Calculated properties

| compound | space group | method | computed direct band gap [eV] | computed fundamental gap including spin–orbit effects [eV] |
|---|---|---|---|---|
| LaNOSr | Pmma | HSE | 2.09 | 2.08 |